Crystal & Space group & Functional & Result \\
\hline
Cl8Ga2LiRb & R-3, rhombohedral & r²SCAN+rVV10 & energy above the convex hull 0.0 meV/atom; cohesive energy E_c 3.32 eV/atom; ρ 2.86 g/cm³ \\
Ba2Ca2FSb2 & I4/mmm, tetragonal & r²SCAN+rVV10 & unscreened Drude plasma energy 1.34 eV; lowest principal unscreened plasma frequency 1.12 eV; lowest plasmon frequency 9.48 eV; onset of interband transitions 0.41 eV; solar-weighted absorptance of an optically thick sample 71 %; luminous transmittance of a 10 nm thick film 53 % \\
BaGa2Pd5 & Immm, orthorhombic & r2SCAN & Fermi-level density of states 0.27 per eV per atom \\
alpha-BaO8P2Zr & C2/m, monoclinic & r2SCAN & mean Bader atomic volume of barium 25.7 Å3; mean Bader atomic volume of zirconium 10.0 Å3; mean Bader atomic volume of phosphorus 2.8 Å3; mean Bader atomic volume of oxygen 16.8 Å3 \\
CrMo4W5 & P4/mmm, tetragonal & r2SCAN & W 5d partial density of states at the Fermi level per eV per W atom 0.29; Mo 4d partial density of states at the Fermi level per eV per Mo atom 0.58; Cr 3d partial density of states at the Fermi level per eV per Cr atom 0.84 \\
C12H13NO3 & P21 & r²SCAN+rVV10 & energy above the convex hull 186 meV/atom; cohesive energy E_c 4.94 eV/atom; ρ 1.42 g/cm³ \\
Pd6Sn4Y & P-6m2, hexagonal & r2SCAN & plasma frequency ω_p 3.36 eV; Fermi velocity v_F (rms) 3.88 ×10⁵ m/s; figure of merit ρ_0λ 19.3 ×10⁻¹⁶ Ω m²; minimum plasma frequency 3.24 eV; Drude plasma energy (maximum over directions) 3.59 eV; product of bulk resistivity and mean free path (ρ_0λ) along the optimal axis 16.3 ×10⁻¹⁶ Ω m² \\
Pt2ZnAl & P4/mmm & r2SCAN & d_NN(Pt–Al) 2.62 angstrom; d_NN(Pt–Zn) 2.73 angstrom \\